Task: estimate the LDA (VWN) result for hexagonal Ni<sub>4</sub>GePt (P-6m2, No. 187) (on the lattice of Ni4GeSi).
Answer: mean density of states in a window of roughly ±0.2 eV centred on E<sub>F</sub> 1.152 states/eV per atom

Task: estimate the HSE06@PBE result for orthorhombic TaBiSn<sub>2</sub>O<sub>6</sub> (Pmm2, No. 25) (on the lattice of Pb2BiTaO6).
Answer: theoretical E<sub>gap</sub> 2.58 eV